Computed values

When the Mössbauer hyperfine parameters of 193Ir in Al3Ge2IrSc3 [P-62m] is calculated with DFT-r2SCAN, the quadrupole splitting (Ir) is -0.23 mm/s, the field gradient Vzz (Ir) is -1.50 ×10²¹ V/m² and the field gradient's asymmetry (Ir) is 0.00.
When La3GaO [C2/m] is calculated with r²SCAN+rVV10, the field gradient Vzz (Ga) is 4.88 ×10²¹ V/m², the field gradient's asymmetry (Ga) is 0.45, the quadrupole coupling size (Ga) is 20.2 MHz, the highest NQR line (Ga) is 10.4 MHz, the field gradient Vzz (O) is 0.63 ×10²¹ V/m² and the field gradient's asymmetry (O) is 0.53.
When Co2MgY2 [C2/c] is calculated with r²SCAN + spin-orbit coupling, the magnetic anisotropy constant is 0.23 MJ/m³ and the magnetic anisotropy energy is 0.074 meV per magnetic atom.
When Fe3GeZn [R-3m] is calculated with r²SCAN + spin-orbit coupling, the orbital moments (spins along c, Fe) is 0.050 μB, the orbital moments (spins along c, Zn) is -0.003 μB, the orbital moments (spins along a, Fe) is 0.059 μB and the orbital moments (spins along a, Zn) is -0.002 μB.